DFT results

1. La2Au4Ga3Sb (#115), substitutional Sn on the Sb site, 1 out of 4: HSE12 density of states N(E) averaged over approximately E_F ± 0.4 eV 0.379 states/eV per atom
2. MnBiSe2Br, (001)-oriented film, roughly 13 Å in thickness, outermost Bi sites occupied by In: DFT (PBEsol) work function Φ 4.76 eV
3. Cs2TaClBr5 (#107): optB86b-vdW density of states N(E) averaged over approximately E_F ± 0.4 eV 0.795 states/eV per atom
4. Mg3Au12In (#123), substitutional Cd on the Au site (site 4 of 5), 1 out of 24: r²SCAN+D3(BJ)-ATM density of states N(E) averaged over approximately E_F ± 0.4 eV 0.309 states/eV per atom
5. Sr2CuZn2Sb3 (#194), substitutional Hg on the Cu site, 1 out of 6: HSE06 hybrid DFT substitution energy 0.92 eV
6. AgAlSnTe4 (#82): HSE06 hybrid DFT calculated width of the largest electronic gap close to E_F 1.173 eV, calculated electronic gap between occupied and empty levels 1.173 eV
7. Ta2Ti3C5 (Immm), (001) surface, 7.7 Å film: r²SCAN+D3(BJ)-ATM E_surf 3.83 J/m2
8. NaIn2GaI4 (P2/m), neutral Ga vacancy, 32-atom cell, from the pure elements: r2SCAN meta-GGA defect formation energy 0.38 eV
9. SrPb3Cu2O4F4 (#38): HSE06 hybrid DFT (remark: doubtful: it includes the strain energy of another functional's geometry) ΔH_mix relative to Sr2CuO2F2 (I4/mmm) and Pb2CuO2F2 (I4/mmm) -3.297 meV per atom
10. Y2RuCo (Fm-3m), (110) surface, 14.1 Å film: r2SCAN meta-GGA (remark: doubtful: the cells may be in different spin or electronic states, so their differences needn't come from the stated change) E_surf 1.70 J/m2
11. TaRu2Rh (#123), neutral Rh on the Ru site, 32 atoms per supercell: HSE06 hybrid DFT density of states N(E) averaged over approximately E_F ± 0.4 eV 0.719 states/eV per atom
12. LaGaSbBi (C2221): r2SCAN meta-GGA cell parameter a 4.462 Å, b 23.36 Å, unit-cell edge length c 4.471 Å